DFT (r2SCAN) gives Y4CoPt3 in Pmm2 a Curie temperature of 314 K.